First-principles data

La5LuO9 (space group P3m1, trigonal), neutral vacancy on the O sublattice (site 1 of 9), 45-atom host supercell, chemical potentials taken from the elemental phases
functional: HSE06
remark: doubtful: it includes the strain energy of another functional's geometry
defect formation enthalpy ΔH_f: 6.63 eV

CaLa3Pt8 (space group R3m), neutral Pt vacancy (site 2 of 4), 48-atom cell, from the pure elements
functional: HSE06
remark: doubtful: it includes the strain energy of another functional's geometry
defect formation enthalpy ΔH_f: 2.75 eV

NbPd14Al (space group P4/mmm), neutral Nb-on-Pd antisite (site 5 of 5), 32-atom cell, from the pure elements
functional: PBEsol
defect formation enthalpy ΔH_f: -1.37 eV

B5Cr2Ir3 (space group Imm2, orthorhombic), neutral vacancy on the Ir sublattice (4-fold site), 50-atom host supercell, chemical potentials taken from the elemental phases
functional: r2SCAN
defect formation enthalpy ΔH_f: 3.42 eV

ordered Ta0.8125Nb0.1875 (space group Amm2, orthorhombic), neutral vacancy on the Ta sublattice (site 5 of 7), supercell of 32 atoms, under niobium-rich conditions
functional: r2SCAN
defect formation enthalpy ΔH_f: 2.93 eV

RbScIn2Cl6 (space group R3), neutral Rb vacancy, 40-atom cell, from the pure elements
functional: HSE06
remark: doubtful: it includes the strain energy of another functional's geometry
defect formation enthalpy ΔH_f: 3.18 eV

Cs2HgF5 (space group P4/mmm), neutral F vacancy (6-fold site), 32-atom cell, from the pure elements
functional: BEEF-vdW
remark: doubtful: it includes the strain energy of another functional's geometry
defect formation enthalpy ΔH_f: 1.04 eV

Au6CaLa5 (space group C2/m, monoclinic), neutral vacancy on the Au sublattice (next to 6 Au, 2 Ca and 6 La), 24-atom host supercell, chemical potentials taken from the elemental phases
functional: HSE06
remark: doubtful: it includes the strain energy of another functional's geometry
defect formation enthalpy ΔH_f: 1.77 eV

Cd2HgMgS4 (space group Pm, monoclinic), neutral Hg self-interstitial, 32-atom host supercell, chemical potentials taken from the elemental phases
functional: PBEsol+D3(BJ)
remark: doubtful: it includes the strain energy of another functional's geometry
defect formation enthalpy ΔH_f: 1.66 eV

Cd2HgZn3Te6 (space group Pm), neutral Cd vacancy (site 1 of 2), 24-atom cell, from the pure elements
functional: N12
remark: doubtful: it includes the strain energy of another functional's geometry
defect formation enthalpy ΔH_f: 2.27 eV

Ca2La3Sn3 (space group P63/mcm, hexagonal), neutral H interstitial, 32-atom host supercell, chemical potentials taken from the elemental phases
functional: MACE-MPA-0 (machine-learned potential)
defect formation enthalpy ΔH_f: -0.81 eV

Cu14ZnSn (space group Amm2), neutral Cu vacancy (site 1 of 7), 48-atom cell, from the pure elements
functional: HSE06
remark: doubtful: it includes the strain energy of another functional's geometry
defect formation enthalpy ΔH_f: 1.14 eV

AsGeNb (space group P4/nmm, tetragonal), neutral Ge self-interstitial, 24-atom host supercell, chemical potentials taken from the elemental phases
functional: PET-MAD-S 1.6 (machine-learned potential)
defect formation enthalpy ΔH_f: 4.58 eV

Co3Ir5 (space group Cmmm, orthorhombic), neutral Co antisite on the Ir site (site 1 of 3), supercell of 32 atoms, under iridium-rich conditions
functional: MS1
remark: doubtful: it includes the strain energy of another functional's geometry
defect formation enthalpy ΔH_f: 0.01 eV

AuC2PTa4 (space group P-6m2, hexagonal), neutral C antisite on the Au site, 32-atom host supercell, chemical potentials taken from the elemental phases
functional: OFR2
remark: doubtful: it includes the strain energy of another functional's geometry
defect formation enthalpy ΔH_f: 2.99 eV

AuCu4Sn (space group F-43m), neutral Au-on-Sn antisite, 24-atom cell, from the pure elements
functional: PBEsol
remark: doubtful
defect formation enthalpy ΔH_f: 0.25 eV